Simulation summary

Formula; Space group; System; Method; Shortest chlorine-silicon distance [angstrom]; Shortest chlorine-tantalum distance [angstrom]; Cl offset from the closest perfect-lattice Si position (a vacancy) [angstrom]
TaSi2; P6222; interstitial Cl, most stable site, Cl next to 6 Si and 2 Ta, host Si displaced off the lattice sites; DFT-r2SCAN; 2.20; 2.42; 1.28